{"compound": "RuTiAl", "space_group": "I4mm", "method": "r²SCAN", "lattice parameter a [Å]": 3.099, "c-axis length [Å]": 9.177, "ρ_calc [g/cm^3]": 6.630, "avg. NN distance rNN [Å]": 2.611, "smallest first-neighbour distance of ruthenium [Å]": 2.609, "distance from Ru to its farthest first-shell neighbor [Å]": 2.616}